First-principles data

crystal; symmetry; theory; remark; magnetic moment [μB per atom]
orthorhombic Bi₂MgTe₄; Cmc2₁; r²SCAN+rVV10; -; 0.0
orthorhombic TlYO₃; Ibca; HSE06 hybrid DFT; -; 0.0
Cs2ThSe3; P21/m; HSEsol; -; 0.0
rhombohedral Ti₃Si₂N₆; R3̄m; r2SCAN meta-GGA; -; 0.0
Na3CuNb4O12; R-3; r2SCAN meta-GGA; -; 0.0
monoclinic Hf₃SnO₇; P2₁/c; r2SCAN meta-GGA; -; 0.0
monoclinic Ca₂CrTc₂O₁₂; P2₁; r2SCAN meta-GGA; -; 0.0
SnO(SO4); P212121; HSE06 hybrid DFT; -; 0.0
rhombohedral Ca₃MoO₆; R3̄; GGA-PBEsol; -; 0.0
cubic VNi₂₀Al₂B₆; F4̄3m; r2SCAN meta-GGA; -; 0.0
CaTb2S4; I-42d; r2SCAN meta-GGA; 4f moments left out; 0.0
orthorhombic Ca₂ZrO₄; Pbca; r2SCAN meta-GGA; -; 0.0
tetragonal IrIn₃; I4̄; r2SCAN meta-GGA; -; 0.0
CaAu3Ga4; P4/mmm; r²SCAN+rVV10; -; 0.0
tetragonal ScFe₂Rh₄Hg₂H; I4/mmm; r2SCAN meta-GGA; -; 0.0
monoclinic NaHfO(AsO₄); C2/c; r2SCAN meta-GGA; -; 0.0
NaLa23V7O44(PO4); Pm; HSE06 hybrid DFT; the magnetic order is undecided; 0.2
monoclinic ThZrO₄; P2/c; r²SCAN0; -; 0.0
triclinic BiTcO₅; P1̄; r2SCAN meta-GGA; -; 0.0
monoclinic Sr₁₁Ta₃O₁₈; C2/c; r²SCANh; -; 0.0
trigonal Sc₆PbB₁₀Bi; P3m1; r²SCAN+rVV10; -; 0.0
CrTiTaO6; Pc; r²SCAN+U; the magnetic order is undecided; 0.3
hexagonal W₇Si₁₄N₂₈F; P6̄; r2SCAN meta-GGA; -; 0.0
orthorhombic K₃VSe₄; Pnma; r²SCAN+rVV10; -; 0.0
cubic TiFeCuSb; F4̄3m; r2SCAN meta-GGA; -; 0.0
Sr16Ca7AlVW7O48; P1; r²SCANh; -; 0.0
monoclinic Ca₂RhNbO₆; P2₁/c; HSE06 hybrid DFT; -; 0.0
tetragonal Sr₄Ti₂GeO₁₀; I4/mmm; HSE06 hybrid DFT; -; 0.0
Y2Sn3Te6; C2/m; r²SCAN+rVV10; -; 0.0
paraelectric LiNbO₃; -; r²SCAN+rVV10; -; 0.0
cubic NiZnAl₂; Fm3̄m; r2SCAN meta-GGA; -; 0.0
rhombohedral Rb₇Er₆IrS₁₄; R3̄; r2SCAN meta-GGA; 4f moments left out; 0.0